{"formula": "Pt5Fe2", "sg": "C2/c, no. 15", "xc": "r2SCAN", "largest atomic moment [μB]": 3.44, "magnetisation [T]": 0.96, "size of the spin polarisation at Fermi level [%]": 57, "lead of parallel spins over the best other order [meV per magnetic atom]": 52}
{"formula": "arsenopyrite-type RuSbTe", "sg": "P21/c", "xc": "HSE06", "calculated least direct gap [eV]": 1.27, "calculated band gap with spin-orbit coupling [eV]": 1.09, "expt.": "band gap 0.5 eV, band gap 0.5 eV (thermal gap, from data above 500 K, resistivity vs temperature)"}